Calculated properties

| compound | symmetry | theory | result |
|---|---|---|---|
| Ba1 Ir1 Mn1 O6 | #149 | r²SCAN+U | volume 14 A^3/atom |
| B3 Co4 Pr1 | #125 | PBE | G 76 GPa; Young's modulus of elasticity 197 GPa |
| Ba2GaSi3 | P6/mmm | r²SCAN | total magnetic moment per atom 0.0 Bohr magnetons per atom |
| Cl9 Na2 Ta3 | #12 | r²SCAN+rVV10 | volume 23 A^3/atom |
| I2 P4 S5 | #1 | r²SCAN+rVV10 | volume 29 A^3/atom |
| Al1 Mn4 Mo2 Zn1 | #166 | r²SCAN | maximum atomic magnetic moment μ_max 3.53 Bohr magnetons; Js 1.13 T; magnitude of the spin polarization at the Fermi level 13 %; E(lowest non-FM order) − E(FM) 48 meV per magnetic atom |
| Pa1 Pt1 Si1 | #187 | PBE | total magnetic moment per atom 0.0 Bohr magnetons per atom |
| Ir1 O4 Os1 | #109 | PBEsol | volume 11 A^3/atom |